{"compound": "reaction Ru(cyclo[CH2CHCHCHCHCH])(PhEt)* → Ru(PhEt)* + cyclo[CH2CHCHCHCHCH]* on Ru(10-15)", "system": "PhEt: ethylbenzene", "method": "harmonic transition-state theory on rev-vdW-DF2", "remark": "this method missed its lab check on barriers; an adsorbate's ring lies on the surface, and has nearly left its metal", "log10 of the forward rate constant in s⁻¹ (200 °C)": 9.7, "log10 of the forward rate constant in s⁻¹ (300 °C)": 10.2, "log10 of the forward rate constant in s⁻¹ (400 °C)": 10.6, "log10 of the backward rate constant in s⁻¹ (300 °C, per site at unit coverages)": 3.2}